Calculated properties

Formula  Space group  System  Theory  Remark  Result
HfS₄Sr₂  Pbam  -  r2SCAN+rVV10 and r2SCAN  -  dimensionless Fröhlich coupling strength for electrons 2.97; binding energy of the electron polaron 81 meV; hole Fröhlich coupling constant 3.00; polaron binding energy for holes 80 meV; polaron-renormalized hole effective mass 1.3 m_0; mean longitudinal optical phonon energy 26 meV
Ti8C5  R-3m  -  DFT-r2SCAN  -  one-dimensional rms displacement of Ti atoms at 298 K 0.056 Å; one-dimensional rms displacement of C atoms at 298 K 0.063 Å
BaNiO₂  Cmcm  -  r2SCAN+U  -  wavenumber of the most intense infrared band 484 cm-1; intensity of the strongest IR band 565 km/mol; summed IR intensity ΣI_IR 1694 km/mol; highest infrared-active longitudinal optical mode frequency 628 cm-1
Ba₃N₈O₆P₆  P3̄  electrons as charge carriers  r2SCAN + spin-orbit coupling  -  S (600 K, doping 1e+18 cm⁻³) -709 μV/K; S (600 K, doping 1e+19 cm⁻³) -511 μV/K; S (600 K, doping 1e+20 cm⁻³) -314 μV/K; S (600 K, doping 1e+21 cm⁻³) -125 μV/K
AsCuS₄Sn  Imma  -  HSE06 + spin-orbit coupling  -  a-axis electrical conductivity per relaxation time σ/τ of the undoped material at 600 K 0.016 ×10¹⁸ per Ω m s; a-axis electrical conductivity per relaxation time σ/τ of the undoped material at 900 K 0.24 ×10¹⁸ per Ω m s; intrinsic b-axis conductivity per unit relaxation time (σb/τ) at T = 600 K 0.012 ×10¹⁸ per Ω m s; intrinsic b-axis conductivity per unit relaxation time (σb/τ) at T = 900 K 0.19 ×10¹⁸ per Ω m s; intrinsic c-axis conductivity per unit relaxation time (σc/τ) at T = 600 K 0.011 ×10¹⁸ per Ω m s; intrinsic c-axis conductivity per unit relaxation time (σc/τ) at T = 900 K 0.18 ×10¹⁸ per Ω m s
Hg2Cd3SeS4  I-4m2  electrons  r2SCAN + spin-orbit coupling  The undoped crystal's own electrons and holes change the coefficient by 10 μV/K or more up to 10¹⁸ per cm³ at 900 K, and the second set's often at heavier doping and lower temperature too. Those values hang on the gap, and on giving electrons and holes the same relaxation time. r2SCAN usually makes a gap too narrow. HSE06 gives these bands a gap of 0.99 eV  S (600 K, doping 1e+18 cm⁻³) -277 μV/K; S (600 K, doping 1e+19 cm⁻³) -120 μV/K
AlAs₆Nb₃O₂₄  R3  -  DFT-r2SCAN  -  highest infrared-active longitudinal optical mode frequency 1050 cm-1
AgCoF₆Ir  P3̄1c  -  r2SCAN+U  -  vibrational free energy at 50 K 48 meV atom⁻¹; vibrational free energy at 100 K 44 meV atom⁻¹; vibrational free energy at 200 K 29 meV atom⁻¹; vibrational free energy at 298 K 5 meV atom⁻¹; vibrational free energy at 600 K -109 meV atom⁻¹; vibrational free energy at 1000 K -317 meV atom⁻¹
CsNdTe₂  R3̄m  temperature: 300 K  r2SCAN+rVV10  -  cubic anharmonic force as a percentage of the harmonic force at classical thermal displacements 23; % of heat-carrying phonon scattering from 4ph processes 10; percent of lattice heat conduction due to interband phonon tunneling 3
AgMgO₄P  I4̄  -  DFT-r2SCAN  -  Ag-projected mean phonon frequency 77 cm-1; Mg-projected mean phonon frequency 353 cm-1; P-projected mean phonon frequency 632 cm-1; O-projected mean phonon frequency 501 cm-1
AuInTe₂  I4̄2m  temperature: 300 K  r2SCAN+rVV10  -  a-axis phonon thermal conductivity κph 2.3 W/m-K; lattice thermal conductivity along the b axis 2.3 W/m-K; lattice thermal conductivity κl in the c direction 0.72 W/m-K
Ba₂O₆SbSc  Fm3̄m  temperature: 600 K  DFT-r2SCAN  -  cubic anharmonic force as a percentage of the harmonic force at classical thermal displacements 21; % of heat-carrying phonon scattering from 4ph processes 12; percent of lattice heat conduction due to interband phonon tunneling 10